{"formula": "Ba2CuFe2F14", "sg": "C2/c, monoclinic", "xc": "hybrid DFT (HSE06)", "computed lowest direct bandgap [eV]": 0.14}